Calculated properties

We ran r²SCAN ΔSCF on r²SCAN+rVV10 geometries on a surface W atom (bonded to 10 W, and to C and Mo of the adsorbate; level with the adsorbate-free surface's top heavy atom; one of 2 alike) beside the adsorbed product of the step Mo(CO)6 → Mo(CO)5* + CO* on bare W(110) (coverage 0.88 per nm²) (remark: its lab check passed, but had no case like this; the product may have lower forms) and found that its core-level W 4f7/2 binding energy (from the Fermi level, calibrated to one measured line) is 31.34 eV, its core-level W 4f7/2 binding-energy shift (relative to the substrate's own line) is -0.05 eV, its initial-state part of the W 4f7/2 shift (relative to the substrate's own line) is 0.06 eV and its final-state (screening) part of the W 4f7/2 shift (relative to the substrate's own line) is -0.11 eV.